According to HSE06, a Ba8ZnGa2(010) slab [C2/m, No. 12] (8.6 Å thin film) has a vacuum work function of 2.38 eV.

At the SevenNet-l3i5 (machine-learned potential) level, a neutral La vacancy (site 2 of 5) in La14YAl [P4/mmm] (32-atom cell, from the pure elements) shows an energy of formation of 0.50 eV.

At the PBEsol level, InGa2Al3P6 [C2, No. 5] shows a ΔEf of -0.45 eV/atom.

According to HSE06, an Ag2B2SSe3(100) slab [C2, No. 5] (4.5 Å thin film) has a surface energy per unit area of 0.56 J m⁻².

At the r²SCAN level, aluminum incorporated on the cadmium sublattice (Al_Cd) in CdZn3Te4 [P1, No. 1] (1 out of 4) (remark: doubtful) shows a substitutional energy of 1.12 eV.

According to MACE-MPA-0 (machine-learned potential), Pd2NiAu3Sn6 [C2/m] has a bulk modulus of 85 GPa.

At the PBEsol level, a wurtzite-derived Mg2SbN3(110) slab (10.2 Å thin film) shows a surface energy per unit area of 1.68 J m⁻².

According to LDA, Y3CuAg2Al3 [P-62m, No. 189] has a near-Fermi-level density of states (DOS, window half-width ≈ 0.4 eV) of 0.567 states/eV per atom.

According to WC, a zinc blende InP(110) slab (10.4 Å thin film) has an electron affinity of 4.05 eV. When the (110) surface of InP (F-43m) is measured, the electron affinity is 4.38 eV (single crystal, (110) face, photoelectric threshold minus gap).

According to r2SCAN+SOC, a neutral Al interstitial in Ni6AlTe2 [Cm] (36-atom cell, from the pure elements) (remark: doubtful: it includes the strain energy of another functional's geometry) has an energy of formation of 0.38 eV.

According to LDA+U, iron incorporated on the silicon sublattice (Fe_Si) in tetragonal SiS2 (1 out of 8) has a net magnetic moment of the simulation cell (spin only) of 4 Bohr magnetons and a largest local magnetic moment (spin contribution) of 3.479 Bohr magnetons.

At the PBEsol level, CaIr2In7 [I4/mmm, No. 139] shows a C33 of 100.4 GPa, a C44 of 30.38 GPa, a Poisson's ratio νH in the Hill approximation of 0.325, a longitudinal sound velocity vl (polycrystalline) of 3.597 km s⁻¹, a transverse elastic wave velocity in the polycrystal of 1.830 km s⁻¹ and a ΘD (elastic) of 216.9 K.

According to r2SCAN+SOC, an InBP2(11-20) slab [P3m1, No. 156] (3.6 Å thin film) has a computed energy gap of 1.19 eV.

At the r²SCAN level, CdIn5Ga2As6Sb2 [Cm, No. 8] (distant dopant pair) shows a cell parameter a of 14.99 angstrom, a cell length b of 16.94 angstrom, a lattice parameter c of 8.691 angstrom and a minimum Cd–Cd separation of 7.494 angstrom.

At the HSE06 level, CdZn2Se3 [Cc] shows a computed max. energy gap near EF of 1.974 eV and a computed E_LUMO − E_HOMO of 1.974 eV.

At the r²SCAN level, an Al2PSb(110) slab [I-42d, No. 122] (10.3 Å thin film) shows a computed Eg^dir of 1.323 eV.

According to r²SCAN, a Rb2SrSn2Se4(010) slab [C2/m, No. 12] (8.4 Å thin film) has a surface energy per unit area of 0.30 J m⁻².

According to r²SCAN, a neutral missing germanium atom (v_Ge) in BaPd3Ge [Imma, No. 74] (calculated in a cell of 30 atoms) has a near-Fermi-level density of states (DOS, window half-width ≈ 0.4 eV) of 0.357 states/eV per atom.

According to r²SCAN, a neutral missing molybdenum atom (v_Mo) in HfZrMoRh [P4mm, No. 99] (32-atom simulation cell, with respect to the elemental phases) has an energy of formation of 1.98 eV.

At the HSE06 level, YSc4Ir5 [P4/mmm] (remark: doubtful: it includes the strain energy of another functional's geometry) shows a ΔEf of -1.15 eV/atom.

At the HSE06 level, aluminum incorporated on the zinc sublattice (Al_Zn) in La6CoZn2 [P-62m, No. 189] (1 out of 6) shows a near-Fermi-level density of states (DOS, window half-width ≈ 0.4 eV) of 0.963 states/eV per atom.

At the r2SCAN+D3(BJ) level, a two-dimensional (2D) nanosheet of Hf2VSnSe8 [P2/m, No. 10] (1-layer slab) (remark: not the ground state; doubtful) shows a cleaving energy of 0.35 J m⁻².

According to LAK, a two-dimensional (2D) nanosheet of LaOAt has an electron affinity of 2.52 eV.

According to r2SCAN+D3(BJ), As substituting for Se (site 1 of 4) in In3Se2S [P3m1] (1 in 12) has a cell parameter a of 3.999 angstrom, a lattice parameter c of 24.57 angstrom, an average of the 3 shortest interatomic distances from the doping site of 2.574 angstrom and an atomic volume change ΔΩ/Ω0 of -0.280 %.